Simulation summary

| crystal | space group | case | method | remark | result | measured |
|---|---|---|---|---|---|---|
| Na2Be2PAs | P-6m2, no. 187 | - | PBEsol | - | elastic Debye temperature 474.1 K | - |
| TiSe2 | P63mc | +1.6% biaxial strain in the (0001) plane | HSE06+D3(BJ) | without LO-TO splitting | top optical phonon 340 cm⁻¹ | - |
| Rh3PtAl4 | P4/mmm, no. 123 | - | HSE06 | - | calculated band gap 0.00 eV | - |
| Ni2Si | P4/nmm, no. 129 | - | r²SCAN | - | lattice constant a 3.404 Å; lattice constant c 5.817 Å; density 7.165 g/cm³; mean distance to the nearest neighbour 2.233 Å | Ni2Si (orthorhombic, Pnma): density 7.4 g/cm³ (298 K) |